Calculations on LuWN3 (R3c) with DFT (r2SCAN) yield a volume of 12.1 Å³/atom.

With DFT (r2SCAN), we obtain for a neutral S interstitial in RaHfS3 (Amm2) (30-atom cell) a theoretical widest gap near the Fermi level of 0.892 eV and a theoretical gap between filled and empty levels of 0.000 eV.

Calculations on the neutral Hf vacancy (15-fold site) in Hf3Co (Cmcm) (24-atom supercell) with DFT (PBEsol) yield a density of states within about 0.4 eV of the Fermi level of 1.104 states/eV per atom.

With rVV10, we obtain for In3Bi2SbS6 (Cm) a mean electron mass of 0.51 m_e.